Computed values

thermal ALD of CuAl on Al/Cu-terminated η2-CuAl(001) (axes b < c < a) from Cu(P(CH3)3)(acac), then AlH(CH3)2, doses: 10 Pa for 2 s then 100 Pa for 10 s, with 5 s purges, acac: acetylacetonate; a mean-field microkinetic model on RPBE//rev-vdW-DF2 (worse than guessing on published processes) (remark: this model missed its lab check; growth from the precursor alone may be false; the model has no sink for the precursor's carbon, so any that stays limits growth; saturation is unsure, as dense layers rebuild the surface; the cycles deposit an excess of the co-reactant's metal, off the film's composition, with solid Al2O3 favoured; the co-reactant alone keeps depositing its own metal); net areal density of Al atoms added per cycle at 400 °C 210000 atoms/nm²; net areal density of Cu atoms added per cycle at 400 °C 0.58 atoms/nm²
RuAl film grown by thermal ALD from sequential RuH2(PF3)4 and Al(CH3)3 exposures, in that order, on Al-terminated RuAl(100), doses: 10 Pa for 2 s then 100 Pa for 10 s, with 5 s purges; a mean-field microkinetic model on r²SCAN+rVV10//rev-vdW-DF2 (worse than guessing on published processes) (remark: this model missed its lab check; growth from the precursor alone may be false; the cycles deposit an excess of the co-reactant's metal, with solid AlP favoured; the co-reactant alone keeps depositing its own metal); net areal density of Al atoms added per cycle at 400 °C 58 atoms/nm²; net areal density of Ru atoms added per cycle at 400 °C 0.011 atoms/nm²
thermal ALD of ZrAl3 on Al-terminated D023-ZrAl3(110) from Zr(N(CH3)2)3Cp, then Al(CH3)2Cl, then H2, doses: 10 Pa for 2 s then 100 Pa for 10 s then 100 Pa for 10 s, with 5 s purges; a mean-field microkinetic model on RPBE//rev-vdW-DF2 (worse than guessing on published processes) (remark: this model missed its lab check; the model has no sink for the precursor's carbon, so any that stays limits growth; no growth of ZrAl3; that may be false, as this functional puts deposition too far uphill; the co-reactant alone keeps depositing its own metal); net areal density of Al atoms added per cycle at 400 °C 0.00 atoms/nm²; net areal density of Zr atoms added per cycle at 400 °C 0.00 atoms/nm²
thermal ALD of CuAl2 on Al-terminated θ-CuAl2(001) from [Cu(iPr-amd)]2, then AlH(CH3)2, doses: 10 Pa for 2 s then 100 Pa for 10 s, with 5 s purges, iPr-amd: N,N'-diisopropylacetamidinate; a mean-field microkinetic model on r²SCAN+rVV10//rev-vdW-DF2 (worse than guessing on published processes) (remark: this model missed its lab check; the precursor already loosens a ligand as it lands; the model has no sink for the precursor's carbon, so any that stays limits growth; saturation is unsure, as dense layers rebuild the surface; the cycles deposit an excess of the co-reactant's metal, with solid AlN favoured; the co-reactant alone keeps depositing its own metal); net areal density of Al atoms added per cycle at 100 °C 300 atoms/nm²; net areal density of Cu atoms added per cycle at 100 °C 0.00 atoms/nm²; net areal density of Cu atoms added per cycle at 400 °C 0.016 atoms/nm²
thermal ALD Ni2Al3 on an Al-terminated Ni2Al3 (10-11) substrate, with a Ni(CH2CHCH2)Cp dose followed in turn by Al(CH3)3 and H2 doses, doses: 10 Pa for 2 s then 100 Pa for 10 s then 100 Pa for 10 s, with 5 s purges; a mean-field microkinetic model on rev-vdW-DF2 (worse than guessing on published processes) (remark: this model missed its lab check; growth from the precursor alone may be false; the model has no sink for the precursor's carbon, so any that stays limits growth; no growth of Ni2Al3, with solid C favoured; that may be false, as this functional puts deposition too far uphill; not yet steady); net areal density of Al atoms added per cycle at 300 °C 0.020 atoms/nm²; net areal density of Ni atoms added per cycle at 300 °C 0.00 atoms/nm²
thermal ALD of NiAl on Al-terminated NiAl(100) from Ni(dmap)2, then Al(CH3)3, doses: 10 Pa for 2 s then 100 Pa for 10 s, with 5 s purges, dmap: 1-dimethylamino-2-propoxide; a mean-field microkinetic model on optB88-vdW//rev-vdW-DF2 (worse than guessing on published processes) (remark: this model missed its lab check; growth from the precursor alone may be false; the precursor already loosens a ligand as it lands; the model has no sink for the precursor's carbon, so any that stays limits growth; saturation is unsure, as dense layers rebuild the surface; no growth of NiAl, with solid C favoured; that may be false, as this functional puts deposition too far uphill; not yet steady; a gap in growth may be false, as a full layer can jam in the model); net areal density of Al atoms added per cycle at 300 °C 0.029 atoms/nm²; net areal density of Ni atoms added per cycle at 300 °C 0.00 atoms/nm²